Calculated properties

The reaction O-H* + CoCp2 → O-Co(C5H5)* + CpH (CoCp2 = bis(cyclopentadienyl)cobalt) on amorphous HfO2 with 6.7 OH/nm² (1.19 nm² cell) was studied in r2SCAN+rVV10 (remark: its electronic state is in doubt; one patch of a glass that a learned potential made), where its length of the new Co-O bond in the product equals 1.93 Å.